Calculated properties

Within r2SCAN, MgZr₇ (Fm-3m, cubic) is found to have a σ_abs/V for a small spherical nanoparticle in water at λ = 400–700 nm of 16 μm²/μm³ and a σ_abs/V for a small spherical nanoparticle in water at λ = 700–1350 nm of 4.4 μm²/μm³.
Within r2SCAN, TiRhPtSn (I-4m2, tetragonal) is found to have a N(E_F) of 0.28 per eV per atom.